{"formula": "ScRh2Pt", "sg": "P4/mmm", "xc": "SevenNet-0 (machine-learned potential)", "formation energy [eV per atom]": -0.8}
{"formula": "Ca2RhF8 (001)", "sg": "C2/m", "case": "film 4.2 angstroms in thickness", "xc": "r2SCAN+D3(BJ)", "E_vac − E_CBM [eV]": 7.8}
{"formula": "Sc4Hf3TiIr6", "sg": "Cm", "xc": "PET-MAD-S 1.6 (machine-learned potential)", "compression modulus [GPa]": 148}
{"formula": "MgAg2Cu", "case": "slab cut parallel to the (110) plane, thickness of about 11 Å, with substitution of the outermost Ag by Li", "xc": "r²SCAN", "remark": "doubtful", "electronic DOS in a window of about ±0.2 eV centered on the Fermi energy [states/eV per atom]": 0.433}
{"formula": "Y2AgSe", "sg": "Cmcm", "xc": "optPBE-vdW", "remark": "doubtful: it includes the strain energy of another functional's geometry", "formation energy [eV per atom]": -1.1}
{"formula": "Pb2Ti4O9F2", "sg": "C2/m", "case": "neutral O vacancy (site 3 of 5), 34-atom cell", "xc": "r²SCAN", "average displacement of first-nearest-neighbor atoms away from the defect site [Å]": 0.397, "maximum host-atom displacement [Å]": 0.560}
{"formula": "Sc2BiSe (10-10)", "sg": "R-3m", "case": "film 3.4 angstroms in thickness", "xc": "PBEsol", "specific surface energy [J/m^2]": 1.0}
{"formula": "Pd4AuIn (100)", "sg": "C2/m", "case": "film 8.4 angstroms in thickness", "xc": "r²SCAN", "average nearest-neighbor distance [Å]": 2.744, "distance between the top and bottom atomic planes of the slab [Å]": 6.882, "shortest interatomic distance d_min [Å]": 2.727}